Mo (space group Im-3m, #229), interstitial O paired with Ti substituting for Mo, 1.87 Å pair in a 108-site cell, 4 host atoms common to both first shells, O–Mo coordination number 5 by RPBE on rescaled r2SCAN geometries (remark: not checked against measurements) => binding energy (positive if they attract) 0.765 eV
Σ11(113)[1-10] STGB in bcc Fe by RPBE (remark: the same calculation in r2SCAN missed its lab check) => grain boundary energy 1.433 J/m²
Al at the Σ5 (210)[001] symmetric tilt grain boundary in fcc Rh, substituting for Rh, 3.1 solute atoms per nm² by r2SCAN + Landauer transport (remark: this method missed its lab check on pure metals' clean boundaries; may not be converged) => specific resistance added to the clean boundary's 0.216 fΩ m², specific resistance 0.525 fΩ m², mean electron reflection probability 55.3 %, Landauer conductance per area 1.053 ×10¹⁵ S/m²
gas-phase reaction BaCp2 + H2O → BaCp(OH) + CpH by r2SCAN-D4//PBE0-D3(BJ) (remark: not checked against measurements; the saddle lies below the separated products; the barrier from the reactants' complex may be much higher) => activation enthalpy at 298 K (one step, from separated reactants) 6.5 kJ/mol
amorphous In-Ga mixed oxide with a molar In-to-Ga ratio of 1:1, Ga atom (bonded to 4 O; to 5 O without the defect; 3.56 Å from the defect) at an O vacancy holding one H (charge +1; as H on metal; the missing O was bonded to 2 In and 1 Ga; nearest metals Ga at 1.7 Å, In at 2.1 Å, In at 2.8 Å, Ga at 3.1 Å and Ga at 3.2 Å) by r²SCAN (remark: not checked against measurements; a learned potential made the glass; without the cell's charged background, about 0.2 eV higher per unit of positive charge; with the core hole its sign may differ) => initial-state Ga 1s binding-energy shift (relative to its element's mean in the defect-free film) 0.54 eV, initial-state Ga 1s binding-energy shift (relative to the same atom without the defect) 0.09 eV
reaction RuCl2Br(g) + e⁻ → RuClBr⁺(g) + Cl⁻(g) + e⁻ by r2SCAN-D4//ωB97X-D3(BJ) (remark: not checked against measurements) => thermochemical threshold energy at 0 K 8.52 eV
aqueous cleavage of the Si-O bond of Si(OH)3-OH by HF with H3PO4, 3 extra explicit H2O, [preassociated etchant] = 1 M, associative mechanism by ωB97M-V/SMD//B3LYP-D4 (remark: this method missed its lab check) => Gibbs energy of the reactant complex relative to the separated reactants (25 °C) 24.6 kJ/mol, Gibbs energy of the first transition state relative to the separated reactants (Si-F forms and H transfer, 25 °C) 57.2 kJ/mol, Gibbs energy of the first intermediate relative to the separated reactants (adduct, 25 °C) 34.1 kJ/mol, Gibbs energy of the second intermediate relative to the separated reactants (adduct, 25 °C) 20.3 kJ/mol, Gibbs energy of the third transition state relative to the separated reactants (Si-O breaks, 25 °C) 25.5 kJ/mol, Gibbs energy of the product complex relative to the separated reactants (25 °C) -1.1 kJ/mol
isolated C⁰–Rb⁰ atom pair, energetically lowest electronic state obtained by scalar-relativistic r2SCAN => energy of the next electron configuration found above the lowest (0.7 Å apart) 0.92 eV, energy of the next electron configuration found above the lowest (1.8 Å apart) 0.07 eV, energy of the next electron configuration found above the lowest (2 Å apart) 0.82 eV
Al3Sc (space group Pm-3m, #221), off-center F_Al by LAK + defect scattering theory (remark: not checked against measurements) => residual resistivity in the dilute limit 20.0 μΩ cm per at.%
bare Si(100), with buckled dimers (p(2×2)), band of the umbrella of CH3 bonded to C (mixed with the wag of CH2 bonded to C and N; 5 modes per cell) at the reacting site after the step Hf(NEtMe)4 → Hf(NEtMe)3* + NEtMe*, 1.2 nm² cell by r2SCAN+rVV10 (remark: the product may have lower forms) => harmonic wavenumber of the band's lowest mode 1360 cm-1, harmonic wavenumber of the band's highest mode 1393 cm-1, harmonic wavenumber (as seen by a field normal to the surface) 1388 cm-1, harmonic wavenumber (as seen by a field parallel to the surface) 1372 cm-1
an O vacancy near the interface of Al2O3 on 4H-SiC(0001), 3.4 Å into the amorphous Al2O3 from interface 1, the Si face, (0001), of 4H-SiC against Al2O3, at a site bonded to 3 Al by r²SCAN (remark: one site in one model; a metastable level in HSE06; includes a wider rearrangement of the stack; not converged with the cell's size; a lower structure may be missing; the same calculation in HSE06 missed its lab check) => transition level above valence band of 4H-SiC (+2/+1) 2.56 eV
IrAl(110)/WC-type TaN(0001) CSL heterointerface (Ta-terminated TaN) with interstitial H, Γ = 1/1.14 atoms/nm², 9:16 interface supercell, twisted by 5.9°, TaN lattice strained -0.4% and -4.2% by GGA-PBEsol (remark: the same calculation in r2SCAN missed its lab check; an idealized interface, with no sites tried inside the TaN; the conductor would break within itself first) => Rice-Wang change in the work of separation per solute atom (negative if embrittling) (solute on the IrAl fracture surface) -0.74 eV
the gas-phase ion-pair formation e⁻ + MoMeCl3 → MoCl3⁻ + CH3⁺ + e⁻ by B2GP-PLYP-D3(BJ)//ωB97X-D3(BJ) (remark: not checked against measurements) => thermochemical threshold energy at 0 K 9.70 eV
TiF4 + SiCl3 → TiF3 + SiCl3F (abstraction, gas phase) by CCSD(T)//ωB97X-D3(BJ) (remark: the same calculation in ωB97M-V missed its lab check on activation energies; its basis overbinds saddles with such heavy atoms, so the barrier is probably too low) => activation enthalpy at 298 K (from separated reactants, doublet path) 37.9 kJ/mol
O-vacancy defect near the interface of an amorphous HfO2 film on amorphous InGaZnO4, mixed Ga/In coordination (1 Ga, 3 In), 4.1 Å inside a-InGaZnO4 from interface 2 by HSE (remark: one site in one model; one charge is only metastable; the glass itself may hold the carrier; the defect moves or rebonds away from this site; a nearby site is lower; a lower state of another sort isn't counted; a lower structure may be missing; this method missed its lab check) => transition level above valence band of amorphous InGaZnO4 (+2/+1) 3.45 eV, transition level below conduction band of amorphous InGaZnO4 (+2/+1) -0.82 eV, transition level above valence band of amorphous HfO2 (+2/+1) 2.90 eV, transition level below conduction band of amorphous HfO2 (+2/+1) 2.65 eV, transition level above valence band of amorphous InGaZnO4 (+2/0) 2.99 eV, transition level below conduction band of amorphous InGaZnO4 (+2/0) -0.36 eV
isolated Te⁰–Ba⁰ atom pair, head-on approach along the lowest potential curve found, at the stated c.m. energy by scalar-relativistic CCSD(T) (remark: not checked against measurements) => distance of closest approach (at 1000 eV) 0.752 Å, distance of closest approach (at 3000 eV) 0.538 Å